Crystal & Symmetry & Functional & Volume [Å³/atom] \\
\hline
WGe2 & I4/mmm & SevenNet-l3i5 (machine-learned potential) & 15.4 \\